Calculated properties

gaseous Fe(chd)(CO)3⁺, doublet, cation of: tricarbonyl(1,3-cyclohexadiene)iron by ωB97X-D3(BJ) -> shortest Fe-C distance (center to ligand) 1.870 Å, longest Fe-C distance (center to ligand) 2.236 Å, smallest C-Fe-C angle 94 degrees, largest C-Fe-C angle 97 degrees, smallest C-Fe-chd angle 107 degrees, largest C-Fe-chd angle 127 degrees